Simulation summary

## 2-atom gold cluster supported on clean CoSi2(111) with Si-Co-Si trilayer termination, energetically preferred 3D or upright adsorption geometry
r2SCAN+rVV10 results
remark: the heaped form may be barely stable, or a saddle
minimum intra-cluster Au-Au bond length: 2.51 Å
closest contact with a surface Co atom: 2.51 Å
cluster net charge from Bader analysis: -0.52 e
net Hirshfeld spin moment of the cluster: 0.0 μ_B
adhesion energy of the cluster to the support, without cluster relaxation energy (positive = attractive): 3.21 eV